Simulation summary

Task: estimate the r2SCAN on HSE06 geometries result for manganese replacing hafnium (Mn_{Hf}) in m-hafnium dioxide (Q = +1, S = 2, ~C1) (remark: the ground state is unsure).
Answer: net spin on all the Hf atoms 0.00 electrons, net spin on all the Mn atoms 2.89 electrons and net spin on all the O atoms 1.11 electrons